Simulation summary

| Crystal | Space group | Theory | RPA mass density [g/cm³] |
|---|---|---|---|
| Ca₃MoO₆ | R3̄, rhombohedral | derived from the RPA on the volume (on r2SCAN's orbitals) | 3.75 |
| Ta₂NiH₃ | Pna2₁, orthorhombic | derived from the RPA on the volume (on r2SCAN's orbitals) | 13.35 |
| Li2MgHfO4 | I-4m2 | derived from the RPA on the volume (on r2SCAN's orbitals) | 5.97 |
| CaCo₂AlSi₂ | Cmcm, orthorhombic | derived from the RPA on the volume (on r2SCAN's orbitals) | 4.40 |